DFT results

Compound & Symmetry & Case & Method & Remark & Result \\
\hline
NbMo3S5Se3 & P3m1 & neutral Se vacancy (site 1 of 3), 36-atom cell, from the pure elements & PET-MAD-S 1.6 (machine-learned potential) & doubtful: it includes the strain energy of another functional's geometry & formation energy 2.38 eV \\
Ba2ZrSnO6 & Fm-3m & - & WC & doubtful: it includes the strain energy of another functional's geometry & energy of mixing from BaZrO3 and BaSnO3 in the Pm-3m structure -28.77 meV/atom \\
Cd1 Hg2 Mg2 S5 & I$\bar{4}$m2, No. 119 & (100) slab, 6.1-Å-thick slab & SevenNet-l3i5+D3(BJ) (machine-learned potential) & doubtful: the cells may differ in a second way, such as a distortion that only some of them made, so their differences needn't come from the stated change & surface energy 0.58 J/m2 \\
Bi1 Sb1 Sn1 Te4 & - & neutral vacant Te site ($\mathrm{Va_{Te}}$) (next to 3 Bi and 3 Sn) in a sheet, cell size N$_{atoms}$ = 28 & PBE & doubtful & electron affinity 4.34 eV \\
fcc silver & - & substitutional Ni ($\mathrm{Ni_{Ag}}$), 1 of 27 replaced & PBE & doubtful & substitution energy 0.62 eV \\
pyrite-type silicon diphosphide & - & (001) slab, 11.4-Å-thick slab & PBEsol & - & density of states within about 0.2 eV of the Fermi level 0.105 states/eV per atom \\
lithium borocarbide (LiBC) & P6$_3$/mmc, No. 194 & (11$\bar{2}$0) slab, 5.5-Å-thick slab & PBE & - & surface energy 2.70 J/m2 \\
LiH2N & C2 & Zn substituting for Li (4-fold site), 1 in 8 & PBEsol & - & lattice constant a 7.311 Å; lattice constant b 10.19 Å; lattice constant c 5.154 Å; mean distance from the doped site to its 4 nearest neighbours 2.041 Å; change in volume per atom 11.19 % \\
Ge2 O8 Si1 Sn1 & C2, No. 5 & - & PBEsol & - & volume 15.3 Å³/atom \\
Ti1 W2 & Cmmm, No. 65 & - & PET-OMAD-S (machine-learned potential) & - & formation energy -0.04 eV/atom \\
Mo1 Te4 W1 & Pm, No. 6 & 2D form, 2-layer slab & PBE+D3(BJ) & - & cleavage energy 0.59 J/m2 \\
Cd1 Cl4 Zn1 & C2/m, No. 12 & 2D form, 1-layer & HSE06@PBE & - & ionization energy 8.81 eV \\